DFT results

HSE06 predicts that In4AlPAs4 (R3m) (-2% uniaxial strain along [11-20]) has a lowest optical phonon at the zone centre (negative if imaginary) of 35.47 cm⁻¹.